{"compound": "Hf6CN2", "space_group": "P-31m", "method": "r2SCAN", "cell volume per atom [Å3/atom]": 15.8}